Simulation summary

* CH3CH2CH2CH3 surface species on a Mo3Si(110) slab with silicon termination: optB88-vdW//rev-vdW-DF2 (remark: the same calculation in rev-vdW-DF2 missed its lab check) binding energy to the surface (negative if bound) -0.50 eV, E_f (vs. CH4(g), H2(g)) 1.46 eV